DFT results

Within vdW-DF-C09, Ru3CoTa2 (R-3m, #166) (remark: doubtful: it includes the strain energy of another functional's geometry) is found to have a formation energy referenced to the Fd-3m phases of TaCo2 and TaRu2 of -10.57 meV/atom.